Simulation summary

WIrRh3Ni3 in P-4m2; GGA-PBEsol; density of states within about 0.4 eV of the Fermi energy 1.341 states/eV per atom; spin polarization around the Fermi energy -3.63 %; largest atomic spin magnetic moment 0.245 μB